Task: estimate the LAK + Landauer transport result for interstitially dissolved H at the Σ3 (111)[11̄0] symmetric tilt grain boundary in CsCl-type NiAl (3.52 solute atoms per nm²) (remark: the same calculation in r2SCAN missed its lab check on pure metals' clean boundaries; may not be converged).
Answer: specific resistance added to the clean boundary's 0.031 fΩ m², specific resistance 0.749 fΩ m², mean electron reflection probability 44.7 % and Landauer conductance per area 0.5967 ×10¹⁵ S/m²

Task: estimate the r2SCAN + Landauer transport result for substitutional Ni on Ti sites at the (011) twin boundary in C54 TiSi₂ (0.88 solute atoms per nm², with a the shortest axis and c the longest) (remark: this method missed its lab check on pure metals' clean boundaries; may not be converged).
Answer: specific resistance added to the clean boundary's 0.424 fΩ m², specific resistance 1.25 fΩ m², mean electron reflection probability 43.3 % and Landauer conductance per area 0.3467 ×10¹⁵ S/m²

Task: estimate the LAK + Landauer transport result for O at the Σ5 (210)[001] symmetric tilt grain boundary in fcc Rh (interstitial, 3.1 solute atoms per nm²) (remark: the same calculation in r2SCAN missed its lab check on pure metals' clean boundaries; may not be converged).
Answer: specific resistance added to the clean boundary's 0.123 fΩ m², specific resistance 0.425 fΩ m², mean electron reflection probability 50.2 % and Landauer conductance per area 1.181 ×10¹⁵ S/m²

Q: What does r2SCAN + Landauer transport give for Sc impurity at the hcp Ru (101̄2)[12̄10] symmetric tilt GB (substituting for Ru, 5.84 solute atoms per nm²) (remark: this method missed its lab check on pure metals' clean boundaries; may not be converged)?
A: The specific resistance added to the clean boundary's is 0.118 fΩ m², the specific resistance is 0.663 fΩ m², the mean electron reflection probability is 53.6 % and the Landauer conductance per area is 0.8084 ×10¹⁵ S/m².

Q: What does PBEsol + Landauer transport give for sulfur interstitial at the Σ75 asymmetric grain boundary (3 4̄ 0)/(2 1̄1 10) in face-centered cubic copper, misorientation angle 52.2° (site ranked 2 of 62 from the most stable by a learned potential, 1.04 solute atoms per nm²) (remark: the same calculation in r2SCAN missed its lab check on pure metals' clean boundaries)?
A: The specific resistance added to the clean boundary's is 0.101 fΩ m², the specific resistance is 0.296 fΩ m², the mean electron reflection probability is 25.7 % and the Landauer conductance per area is 0.8684 ×10¹⁵ S/m².

Q: What does PBEsol + Landauer transport give for interstitial O at the asymmetric 35.4° grain boundary (1 -4 1)/(-11 -4 5) (Σ27) in bcc Mo (site ranked 1 of 87 from the most stable by a learned potential, 0.79 solute atoms per nm²) (remark: the same calculation in r2SCAN missed its lab check on pure metals' clean boundaries; the solute changed the boundary's structure)?
A: The specific resistance added to the clean boundary's is 0.027 fΩ m², the specific resistance is 0.935 fΩ m², the mean electron reflection probability (incident from the (1 -4 1) grain) is 54.4 %, the mean electron reflection probability (incident from the (-11 -4 5) grain) is 53.8 % and the Landauer conductance per area is 0.5783 ×10¹⁵ S/m².

Q: What does LAK + Landauer transport give for interstitial O at the 104° (2 3̄ 5)/(1̄ 0 1̄) asymmetric grain boundary in MnP-type NiSi (site ranked 3 of 156 from the most stable by a learned potential, 0.79 solute atoms per nm²) (remark: the same calculation in r2SCAN missed its lab check on pure metals' clean boundaries; the solute changed the boundary's structure; may depend on the cell's size; may not be converged)?
A: The specific resistance added to the clean boundary's is -0.25 fΩ m², the specific resistance is 1.76 fΩ m², the mean electron reflection probability (incident from the (2 -3 5) grain) is 49.4 %, the mean electron reflection probability (incident from the (-1 0 -1) grain) is 52.9 % and the Landauer conductance per area is 0.2907 ×10¹⁵ S/m².

Task: estimate the r2SCAN + Landauer transport result for carbon at the Σ5 [001](210) symmetrical tilt grain boundary in fcc iridium (interstitial, 3.03 solute atoms per nm²) (remark: this method missed its lab check on pure metals' clean boundaries; may not be converged).
Answer: specific resistance added to the clean boundary's 0.038 fΩ m², specific resistance 0.494 fΩ m², mean electron reflection probability 50.3 % and Landauer conductance per area 1.018 ×10¹⁵ S/m²